Simulation summary

With ωB97M-V//r2SCAN+rVV10, we obtain for tricarbonyl(trimethylenemethane)ruthenium adsorbed on a full inhibitor layer of 1,2,4-triazole (bound by triazole + NH2* → C2H2N3* + NH3; 3.4 per nm²), less one molecule per cell, on amorphous Si$_{3}$N$_{4}$ with 4.3×10¹⁴ cm⁻² NH$_{2}$ and 4.3×10¹⁴ cm⁻² NH (1.16 nm² cell) (remark: not checked against measurements; one patch of a glass that a learned potential made; the slab has a lower form) a molecular adsorption energy (negative if bound) of -0.86 eV.